Computed values

## tetragonal polymorph of Hf$_{0.5}$Zr$_{0.5}$O$_{2}$ (P42/nmc) with germanium replacing 6.25% of the host cations, clamped to the polar phase's (001) plane at +1% biaxial strain, in its own lowest orientation, one quasi-random Hf15Zr15Ge2O64 cell
DFT-PBEsol results
remark: not checked against measurements; the tetragonal cell is distorted, and is tetragonal only on average
shortest lattice parameter of the pseudocubic cell: 5.040 Å
length of the middle pseudocubic axis: 5.064 Å
max(a$_{pc}$, b$_{pc}$, c$_{pc}$): 5.320 Å

## the transition state of the gas-phase protolysis Co(CH2CHCH2)(CO)3 + HCOOH → Co(HCOO)(CO)3 + CH3CHCH2, singlet path
ωB97X-D3(BJ) results
H-C distance (forming bond): 1.34 Å
MBO of the forming H–C bond: 0.55

## bare C54-phase TiSi$_{2}$(001), surface Si atom (bonded to Si and 4 Ti, and to Hf of the adsorbate; 0.2 Å above the adsorbate-free surface's top heavy atom) beside intact adsorbed HfCp(NMe2)3, coverage 0.64 per nm²
r2SCAN ΔSCF on r2SCAN+rVV10 geometries results
remark: its lab check passed, but had no case like this; the thin slab distorts; the surface is metastable, as it has a lower form; partly dissociated, with a bond stretched by over 18%
Si 2p3/2 core-level binding energy relative to E$_{F}$ (calibrated against one experimental peak): 98.92 eV
E$_{B}$(Si 2p3/2) − E$_{B}$(substrate Si 2p3/2): -0.05 eV
initial-state term of ΔE$_{B}$(Si 2p3/2) relative to the substrate line: 0.09 eV
core-hole screening contribution to the Si 2p3/2 BE shift relative to the substrate signal: -0.14 eV

## scission of surface-bound CH$_{3}$N(CH)NH$_{2}$ into surface-bound CH$_{3}$NCH and NH$_{2}$ on Co(0001)
optB88-vdW//rev-vdW-DF2 results
remark: not checked against measurements
ΔE$_{rxn}$ (species adsorbed separately): -1.62 eV

## wurtzite AlN [P63mc], O on N's site next to Y on Al's site, in its lowest form at each charge
DFT (r2SCAN) results
remark: not checked against measurements
minimum principal component of the elastic dipole tensor, charge state +1, Fermi level at the valence band maximum (positive for expansion): 11.1 eV
P$_{2}$ (principal elastic dipole components ordered P$_{1}$ ≤ P$_{2}$ ≤ P$_{3}$, positive = expansive), q = +1, E$_{F}$ = E$_{VBM}$: 14.1 eV
largest principal value of the elastic dipole tensor in charge state +1 with the Fermi level at the VBM (positive for lattice expansion): 17.8 eV

## amorphous indium-zinc oxide (1:3 In:Zn), O atom (bonded to 2 In and 2 Zn; 2.34 Å from the defect) at interstitial H (charge -1; as H on metal; nearest metals Zn at 1.6 Å, Zn at 1.7 Å, In at 2.7 Å, Zn at 2.7 Å and In at 2.8 Å)
HSE06 on r2SCAN geometries results
remark: such values missed their lab check; a learned potential made the glass; usually not the lowest form at this charge
¹⁷O quadrupole coupling C_Q (eQV_zz/h): 1.67 MHz

## amorphous indium-zinc oxide (1:2 In:Zn), Zn atom (bonded to 3 O; to 4 O without the defect; 2.28 Å from the defect) at an O vacancy holding one H (charge -1; as H on metal; the missing O was bonded to 1 In and 3 Zn; nearest metals In at 1.9 Å, Zn at 1.9 Å, Zn at 2.3 Å, Zn at 2.4 Å and Zn at 3.6 Å)
DFT (r2SCAN) results
remark: not checked against measurements; a learned potential made the glass; it may ionize in a larger cell; metals trap two of the electrons, and in HSE06 such forms are almost never as stable as charge +1; without the cell's charged background, about 0.2 eV higher per unit of positive charge; with the core hole its sign may differ
initial-state Zn 1s binding energy relative to the average for zinc in the defect-free film: 0.08 eV
Zn 1s BE shift (initial state only, same atom, defective minus pristine): 0.17 eV

## a-SiO$_{2}$ between two W(110) contacts (1.8 extra O/nm²), W atom (bonded to 3 O at 2.17 to 2.25 Å and 8 W at 2.71 to 3.22 Å; in the electrode's outer plane) in a stack
LAK ΔSCF on r2SCAN geometries results
remark: atoms' shifts narrowly missed their lab check; one small model of the interface; the stack has a lower, rebuilt form
W 4f7/2 core-level binding energy referenced to E$_{F}$ and calibrated against one experimental peak: 31.77 eV
W 4f CLS vs. mean BE inside the electrode: 0.59 eV

## β-Si3N4(0001) with 6.0 NH2 and 6.0 NH per nm², etch step (*N)2(*NH)Si(SH) + HF(g) + H2O(g) → (*N)2(*NH)SiF + H2O(g) + H2S(g) (HF replacing SH, with H2O as the proton's relay), 1.50 nm² cell
rev-vdW-DF2//r2SCAN+rVV10 results
remark: not checked against measurements; a lower adsorbed state, with the proton already passed, may exist
pre-reaction coadsorption energy of the two molecules (negative values indicate binding): -1.08 eV

## SiH3N(CH3)2 adsorbed on Mo(321)
detailed balance with unit sticking on r2SCAN+rVV10//rev-vdW-DF2 results
remark: the same calculation in rev-vdW-DF2 missed its lab check on binding energies; some starts fell apart, so it may be short-lived
log10(k$_{d}$/s⁻¹) for desorption at 200 °C: -16.7
log10(k$_{d}$/s⁻¹) for desorption at 300 °C: -10.5
log10(k$_{d}$/s⁻¹) for desorption at 400 °C: -6.2

## gas-phase dissociation Mo(NtBu)2Br2 → Mo(NtBu)Br2 + NtBu
B2GP-PLYP-D3(BJ)//ωB97X-D3(BJ) results
remark: not checked against measurements; the double hybrid and the other functionals disagree
bond cleavage energy at 0 K: 5.18 eV

## F at the Mo(110)/β-Si$_{3}$N$_{4}$(0001) coincidence interface, substituting for Mo on the interface plane, one solute atom per 1.05 nm², matched at 15:2 surface cells, rotated by 19.5°, Si3N4 strained by 3.6% and 1.5%
DFT (r2SCAN) results
remark: not checked against measurements; an idealized interface, with no sites tried inside the Si3N4; a lower, rearranged form isn't counted; the solute relaxes over 1 Å off that site
segregation energy relative to a substitutional site in bulk Mo (negative = favorable segregation): -3.85 eV

## Th solute atom at the [1$\bar{1}$0]-axis Σ11 symmetric tilt CSL boundary on the (113) plane of fcc Ir, most stable site, one solute atom per 0.86 nm²
DFT (r2SCAN) results
distance from the Th solute to the nearest Ir atom: 2.79 Å
Bader partial charge of the Th impurity atom: 1.75 e
site volume of the Th solute from Voronoi tessellation: 16.8 Å3

## 2H-WSe2 [P63/mmc], B on W's site
hybrid DFT (HSE06) results
remark: not checked against measurements
zero-phonon line (ZPL) for electron capture at q = 0: 0.95 eV
relaxation energy for electron capture in charge state 0: 0.11 eV
mean phonon energy E$_{ph}$ for capture of an electron by the 0 charge state: 17 meV
lower-bound estimate of the Huang–Rhys parameter S for electron trapping in charge state 0: 6.6
classical ΔE$_{b}$ for nonradiative electron capture at charge 0: 1.57 eV
peak photon energy emitted if electron capture by the 0 charge state is radiative: 0.84 eV

## amorphous MoO$_{3}$ surface bearing 4.1 OH groups per square nanometer, a model of the native oxide on Mo metal, reaction O-H* + Ru(EtCp)2 → O-Ru(EtCp)* + EtCpH (Ru(EtCp)2 = bis(ethylcyclopentadienyl)ruthenium), 1.46 nm² cell
r2SCAN+rVV10 results
remark: one patch of a glass that a learned potential made
r(Ru–O) for the bond formed, product structure: 1.94 Å

## bulk θ (C2/m) Al2O3
PBEsol on r2SCAN+rVV10 geometries results
remark: not checked against measurements
energy relative to the bulk α (corundum, R-3c) phase: 94.7 meV per cation

## the gas-phase dissociative electron attachment e⁻ + Pd(acac) → Pd + acac⁻, acac: acetylacetonato
B2GP-PLYP-D3(BJ)//ωB97X-D3(BJ) results
remark: not checked against measurements
thermochemical threshold E$_{th}$(0 K): -0.18 eV

## layered hexagonal (held flat) GaN with Zn on 8.33% of the cation sites and Si on 8.33% of the cation sites, stress-free, one quasi-random Ga40Zn4Si4N48 cell
r2SCAN+rVV10 results
cell volume divided by the number of cation sites: 21.81 Å3
c/a ratio: 1.413

## α-quartz silicon dioxide, nearest-neighbor $\mathrm{B_{Si}}$–$\mathrm{C_{O}}$ pair, charge 0, C1 symmetry, local vibrational mode: the 3rd highest of 3, in a phonon gap
HSE06 at r2SCAN's lattice results
remark: its lab check passed, but had no case like this; may lie within the host's longitudinal optical band
harmonic wavenumber: 902 cm⁻¹

## amorphous In-Ga-Zn-O (In:Ga:Zn = 1:2:1), Ga atom (bonded to 4 O; 3.06 Å from the defect) at interstitial H (charge -1; as H on metal; nearest metals Ga at 1.6 Å, Zn at 2.1 Å, Ga at 2.7 Å, Ga at 3.1 Å and Ga at 3.2 Å)
DFT (r2SCAN) results
remark: not checked against measurements; a learned potential made the glass; usually not the lowest form at this charge; includes a lasting rearrangement of the glass; without the cell's charged background, about 0.2 eV higher per unit of positive charge; with the core hole its sign may differ
initial-state Ga 1s binding energy relative to the average for gallium in the defect-free film: 0.11 eV
Ga 1s BE shift (initial state only, same atom, defective minus pristine): 0.20 eV

## the Σ3 (55-7)/(-1-13)[1-10] asymmetric tilt grain boundary in diamond-cubic C
hybrid DFT (HSE06) results
remark: not checked against measurements; a lower structure may exist; may depend on the cell's size
work of separation: 8.55 J m-2

## the aqueous reaction HF + SiH(SiH3)(OSiH3)2 → SiF(SiH3)(OSiH3)2 + H2, undissociated molecules at 1 mol/L in pure water, no explicit solvent
ωB97M-V/SMD//B3LYP-D4 results
remark: checked against only a few measurements; the continuum hydrates HF too weakly
G(products) − G(reactants) at 25 °C: -127.2 kJ/mol
electronic energy of reaction: -124.0 kJ/mol

## Al–Cl bond cleavage (Al(N(CH$_{3}$)$_{2}$)3Cl* → Al(N(CH$_{3}$)$_{2}$)3* + Cl*) on the Al/Sc termination of Al$_{3}$Sc(111)
RPBE//rev-vdW-DF2 results
remark: this method puts whole depositions too far uphill
ΔE$_{rxn}$ (species adsorbed separately): -0.30 eV

## bare NiSi(010), in the setting Pnma, whose b is the shortest axis, surface Ni atom (bonded to 5 Si, and to Al of the adsorbate; 0.1 Å below the adsorbate-free surface's top heavy atom) beside reacted AlMe3 (split into C2H6Al (on Ni and Si) and CH3 (on Si)), coverage 0.89 per nm²
PBEsol ΔSCF on r2SCAN+rVV10 geometries results
remark: its lab check passed, but had no case like this; the thin slab distorts; the surface is metastable, as it has a lower form; other products may be lower
E$_{B}$(Ni 2p3/2) − E$_{B}$(substrate Ni 2p3/2): -0.57 eV